Calculated properties

| Formula | System | Theory | Remark | Mean O 1s binding energy shift in the initial-state approximation, relative to the same atoms without the defect [eV] |
|---|---|---|---|---|
| low-density a-InGaZnO<sub>4</sub> (ρ = 4.75 g/cm³) | 14 O atoms (those within 4 Å of the defect) at an O vacancy holding one H (charge -1; as H on metal; the missing O was bonded to 2 In and 1 Ga; nearest metals Ga at 1.9 Å, In at 2.0 Å, In at 2.2 Å, Zn at 3.3 Å and Zn at 3.4 Å) | r²SCAN | not checked against measurements; a learned potential made the glass; the structure isn't a minimum in HSE06; metals trap two of the electrons, and in HSE06 such forms are almost never as stable as charge +1; without the cell's charged background, about 0.2 eV higher per unit of positive charge | -0.23 |